Compound, System, Functional, Remark, (0/-1) charge transition level above the VBM of 4H-SiC [eV]
near-interfacial H_i defect in the SiO2-on-4H-SiC(11-20) structure, "amorphous SiO2 layer, 0.1 Å away from interface 1, bonded to 1 carbon when the charge is +1 and to 2 silicon when it is -1", TASK, one site in one model; its depth differs with its charge; the same calculation in HSE06 missed its lab check, 2.14